## YAlN2 in Pna21
r2SCAN+D3(BJ) results
remark: doubtful: it includes the strain energy of another functional's geometry
ΔEf: -1.67 eV/atom

## 2H-MoTe2 in P63/mmc, Pb substituting for Mo, 1 in 8
TM results
remark: doubtful: it includes the strain energy of another functional's geometry
energy of substitution: 3.55 eV